Simulation summary

Q: What does PBEsol give for La4Ni3 (I-43d)?
A: The shear modulus is 4 GPa and the Young's modulus is 13 GPa.

Task: estimate the r²SCAN result for Hf11N24Sc12W (P-3m1).
Answer: shear modulus 183 GPa and Young's modulus 440 GPa

Q: What does r²SCAN give for HgZn3S4 (Pmn21)?
A: The shear modulus is 29 GPa and the Young's modulus is 76 GPa.

Q: What does r²SCAN give for AlC4Ru12Zr3 (Cmmm)?
A: The shear modulus is 165 GPa and the Young's modulus is 413 GPa.

Q: What does r²SCAN give for BiK12Nb3O16 (R3m)?
A: The shear modulus is 28 GPa and the Young's modulus is 70 GPa.

Task: estimate the r²SCAN result for Be5O7Zn2 (C2).
Answer: shear modulus 112 GPa and Young's modulus 282 GPa

Task: estimate the PBEsol result for Zn3Ga6SnGe2As3P9 (Cm).
Answer: shear modulus 47 GPa and Young's modulus 118 GPa

Q: What does r²SCAN give for C2Sc3Ti (P-3m1)?
A: The shear modulus is 55 GPa and the Young's modulus is 138 GPa.

Q: What does r²SCAN give for Sn2Zr (Fddd)?
A: The shear modulus is 61 GPa and the Young's modulus is 151 GPa.

Q: What does r²SCAN give for LiSr4CuSe2F6 (P-4m2)?
A: The shear modulus is 36 GPa and the Young's modulus is 90 GPa.

Q: What does r2SCAN+rVV10 give for Cd3K2Te4 (Pnma)?
A: The shear modulus is 11 GPa and the Young's modulus is 27 GPa.

Q: What does r2SCAN+U give for Sr2CuO3 (Immm)?
A: The shear modulus is 61 GPa and the Young's modulus is 154 GPa.

Task: estimate the PBEsol result for BNiW (Pnma).
Answer: shear modulus 175 GPa and Young's modulus 447 GPa

Task: estimate the r²SCAN result for Lu2O2Te (Pnma).
Answer: shear modulus 37 GPa and Young's modulus 97 GPa

Q: What does r2SCAN+U give for KMnO5P (Pna21)?
A: The shear modulus is 67 GPa and the Young's modulus is 165 GPa.

Q: What does r²SCAN give for Ba2CdHfO5 (Pmm2)?
A: The shear modulus is 55 GPa and the Young's modulus is 143 GPa.

Q: What does r²SCAN give for Ga2O5Zn2 (Cmcm)?
A: The shear modulus is 32 GPa and the Young's modulus is 83 GPa.

Q: What does r2SCAN+rVV10 give for Be2C3Si2 (P42/nmc)?
A: The shear modulus is 202 GPa and the Young's modulus is 460 GPa.

Task: estimate the r²SCAN result for AgNiO2 (P21/m).
Answer: shear modulus 24 GPa and Young's modulus 65 GPa

Task: estimate the r²SCAN result for Ge13Li3Mg22Zr (R3).
Answer: shear modulus 40 GPa and Young's modulus 95 GPa

Task: estimate the r2SCAN+rVV10 result for RbScHf2Te6 (P-31m).
Answer: shear modulus 12 GPa and Young's modulus 30 GPa

Q: What does r²SCAN give for HfO3Rb (Pm-3m)?
A: The shear modulus is 72 GPa and the Young's modulus is 185 GPa.

Task: estimate the r2SCAN+U+rVV10 result for CuO3Si (P-1).
Answer: shear modulus 43 GPa and Young's modulus 111 GPa

Q: What does r²SCAN give for Cu8Lu7Pt16Ti (P4/mmm)?
A: The shear modulus is 68 GPa and the Young's modulus is 181 GPa.